Computed values

According to r2SCAN+rVV10, the etch step (*C)2(*CH)CH + H2O(g) → (*C)2CH(OH) + *CH2 (H2O breaking the C-C dimer bond) on C(100)-(2×1) diamond surface bearing two H per surface dimer, one on each atom (simulation box with 1.01 nm² in-plane area) (remark: the saddle may be that of another motion) has a C-O distance at the transition state (a bond that the reaction forms) of 2.47 Å, a C-H distance at the transition state (a bond that the reaction forms) of 1.13 Å, a scissile O–H bond length in the transition structure of 1.78 Å, a TS bond distance of the C–C bond cleaved in the reaction of 2.51 Å and a lower bound on the imaginary frequency of the transition state of 269 cm^-1.